| formula | space group | theory | result |
|---|---|---|---|
| trigonal MgYIr$_{2}$Ge$_{2}$ | P-3m1 | PBEsol | average DOS within approximately ±0.2 eV of the Fermi level 0.426 states/eV per atom; G$_{VRH}$ 56.37 GPa; Young's modulus (Voigt–Reuss–Hill average) 147.3 GPa; elastic tensor component C$_{11}$ 252.2 GPa; elastic tensor component C$_{12}$ 107.1 GPa; elastic tensor component C$_{13}$ 71.66 GPa |
| cubic Ag$_{7}$Cu | Fm-3m | rev-vdW-DF2 | average DOS within approximately ±0.2 eV of the Fermi level 0.289 states/eV per atom |